Simulation summary

Calculations on BaScAl (P4/nmm) (on the lattice of BaScSn) with DFT-HSE06 yield a density of states within about 0.2 eV of the Fermi level of 0.293 states/eV per atom. With DFT-PBEsol, we obtain for V2In (I4/mmm) (-3% biaxial strain in the (001) plane) a density of states within about 0.2 eV of the Fermi level of 0.662 states/eV per atom, a mean Fermi velocity of 3.707 10⁵ m/s, an energy relative to the unstrained cell of 26.43 meV/atom and a mean in-plane stress, positive in tension of -9.332 GPa. Calculations on ScAu$_5$ (P4/mmm) (on the lattice of YAu5) with vdW-DF yield a density of states within about 0.2 eV of the Fermi level of 0.425 states/eV per atom. With HSEsol, we obtain for L12 CrPd3 (Pm-3m) (remark: not the ground state) a density of states within about 0.2 eV of the Fermi level of 0.921 states/eV per atom, a spin polarisation near the Fermi level of 63.92 % and a largest spin moment on one atom of 3.702 μB. Calculations on ScAgCuIn (F$\bar{4}$3m) (+2% biaxial strain in the (001) plane) with AM05 yield a density of states within about 0.2 eV of the Fermi level of 0.378 states/eV per atom, a mean Fermi velocity of 5.858 10⁵ m/s, an energy relative to the unstrained cell of 4.098 meV/atom and a mean in-plane stress, positive in tension of 1.754 GPa. Calculations on Ni$_2$GaSi (P6$_3$/mmc) (on the lattice of Ni2GaAl) with DFT (LDA) yield a density of states within about 0.2 eV of the Fermi level of 0.309 states/eV per atom. Calculations on PdAl$_2$ (Fm$\bar{3}$m) (+2.4% biaxial strain in the (001) plane) with DFT-r2SCAN yield a density of states within about 0.2 eV of the Fermi level of 0.372 states/eV per atom, a mean Fermi velocity of 10.88 10⁵ m/s, an energy relative to the unstrained cell of 9.367 meV/atom and a mean in-plane stress, positive in tension of 3.463 GPa. With DFT-PBEsol, we obtain for titanium(II) selenide (TiSe) (P$\bar{6}$m2) a density of states within about 0.2 eV of the Fermi level of 0.215 states/eV per atom, a mean Fermi velocity of 2.210 10⁵ m/s, a shear modulus (Hill average) of 90.42 GPa, a Young's modulus (Hill average) of 220.0 GPa, an elastic constant C11 of 199.6 GPa and an elastic constant C12 of 70.85 GPa.